Computed values

At the r2SCAN+D3(BJ) level, ordered PtSe1.5S0.5 [P2/m] shows an energy of mixing from PtS2 and PtSe2 in the R-3m structure of 4.564 meV/atom.